In experiments on YCsSiS4 (orthorhombic), the density is 3.389 g/cm³ (calculated from X-ray cell). When YCsSiS4 (P212121) is calculated with HSEsol, the calculated smallest valence-to-conduction band separation at the same k-point is 3.89 eV, the density ρ is 3.42 g cm⁻³ and the energy relative to competing phases is -45 meV per atom.

We ran hybrid DFT (HSE06) on InAuRb2I6 (Cm) and found that its calculated smallest valence-to-conduction band separation at the same k-point is 2.26 eV.

When InAuCs2Cl6 (I4/mmm) is calculated with hybrid DFT (HSE06), the calculated smallest valence-to-conduction band separation at the same k-point is 2.46 eV.

We ran hybrid DFT (HSE06) on Sr2Fe2OSe2F2 (I4/mmm) and found that its calculated smallest valence-to-conduction band separation at the same k-point is 3.06 eV.

We ran hybrid DFT (HSE06) on PaInF6 (I4) and found that its calculated smallest valence-to-conduction band separation at the same k-point is 2.46 eV.

We ran DFT (PBE) on Zr2NiNaF11 (C2/m) and found that its calculated smallest valence-to-conduction band separation at the same k-point is 1.85 eV.

We ran PBE0 on HeNaCl (F-43m) and found that its calculated smallest valence-to-conduction band separation at the same k-point is 7.60 eV, its density ρ is 1.81 g cm⁻³ and its energy relative to competing phases is 202 meV per atom.

We ran hybrid DFT (HSE06) on ZrPtSn (F-43m) and found that its calculated smallest valence-to-conduction band separation at the same k-point is 2.15 eV.

We ran HSEsol on Mg3TeSe2 (Imm2) and found that its calculated smallest valence-to-conduction band separation at the same k-point is 2.93 eV, its density ρ is 3.53 g cm⁻³ and its energy relative to competing phases is 31 meV per atom.

When AlHTe (Pnnm) is calculated with hybrid DFT (HSE06), the calculated smallest valence-to-conduction band separation at the same k-point is 3.76 eV, the density ρ is 3.51 g cm⁻³ and the energy relative to competing phases is 23 meV per atom.

We ran r2SCAN+rVV10 on RbIBr2 (Pnma) and found that its calculated smallest valence-to-conduction band separation at the same k-point is 2.34 eV.

When Bi2Ge2Po2Te3 (P3m1) is calculated with hybrid DFT (HSE06), the calculated smallest valence-to-conduction band separation at the same k-point is 0.63 eV.

We ran hybrid DFT (HSE06) on AuCuCs2Br6 (I4/mmm) and found that its calculated smallest valence-to-conduction band separation at the same k-point is 0.93 eV.

We ran DFT (PBE) on FeHf(BO3)2 (P-1) and found that its calculated smallest valence-to-conduction band separation at the same k-point is 0.38 eV.

When LiHfIrSn (F-43m) is calculated with DFT (PBE), the calculated smallest valence-to-conduction band separation at the same k-point is 2.16 eV.

We ran hybrid DFT (HSE06) on ZnMoTeO6 (P21212) and found that its calculated smallest valence-to-conduction band separation at the same k-point is 4.29 eV.

When CrFe4Ba3O12 (C2) is calculated with r2SCAN+U, the calculated smallest valence-to-conduction band separation at the same k-point is 2.07 eV.

We ran hybrid DFT (HSE06) on RuAlO4 (I41md) and found that its calculated smallest valence-to-conduction band separation at the same k-point is 1.48 eV and its density ρ is 5.48 g cm⁻³.

We ran hybrid DFT (HSE06) on BiScB2O6 (R32) and found that its calculated smallest valence-to-conduction band separation at the same k-point is 5.14 eV, its density ρ is 5.35 g cm⁻³ and its energy relative to competing phases is 54 meV per atom.

When MgH2S2O8 (P21/c) is calculated with HSE06+D3, the calculated smallest valence-to-conduction band separation at the same k-point is 8.19 eV, the density ρ is 2.50 g cm⁻³ and the energy relative to competing phases is 9 meV per atom.

When Rb2CuInI6 (I4) is calculated with hybrid DFT (HSE06), the calculated smallest valence-to-conduction band separation at the same k-point is 0.85 eV.

When AuAgRb2Cl6 (C2/m) is calculated with hybrid DFT (HSE06), the calculated smallest valence-to-conduction band separation at the same k-point is 0.97 eV.

We ran DFT (r2SCAN) on MgBe3O4 (P-43m) and found that its calculated smallest valence-to-conduction band separation at the same k-point is 6.51 eV.

We ran hybrid DFT (HSE06) on PbFCl-type CaHCl and found that its calculated smallest valence-to-conduction band separation at the same k-point is 4.94 eV.